Calculated properties

compound  space group  case  theory  avg. 1NN radial relaxation around the defect (+ outward, − inward) [Å]  maximum host-atom displacement Δr_max [Å]
In4AgAu  P4/mmm  neutral gold-on-indium antisite defect (AuIn), 24-atom cell  r²SCAN  0.037  0.135